Calculated properties

PBEsol run on CaAu₂Se₂ (P3̄m1, #164) finished: ΔHf = -0.64 eV atom⁻¹
r²SCAN run on Sr₂Pt₃LiAs₄ (P4̄m2, #115) finished: ΔHf = -0.93 eV atom⁻¹
PBEsol run on SrCa₂PbTe₄ (P2/m, #10) finished: cell volume per atom = 33.2 Å^3/atom
PBEsol run on Sc₃SbIn₂F₁₄ (Imm2, #44), under 20 GPa finished: cell volume per atom = 12.5 Å^3/atom
EAM (force field) run on ZrPd₈ (I4/mmm, #139) finished: elastic tensor component C44 = 53.51 GPa, Poisson's ratio (Voigt–Reuss–Hill average) = 0.395, longitudinal acoustic velocity (polycrystalline average) = 4.236 km s⁻¹, transverse sound velocity vt of the polycrystalline aggregate = 1.767 km s⁻¹, Debye temperature from elastic constants = 237.6 K
HSE06 run on bcc copper finished: elastic tensor component C11 = 121.4 GPa, elastic tensor component C12 = 127.3 GPa, elastic tensor component C44 = 93.59 GPa
HSE06 run on BaNb5O8 (P4/m), +0.75% biaxial strain in the (001) plane finished: cell volume per atom = 12.9 Å^3/atom
r²SCAN+rVV10+SOC run on C₆H₆INO (P2₁, #4), under 0.5 GPa (remark: doubtful) finished: conduction-band effective mass = 4.16 m₀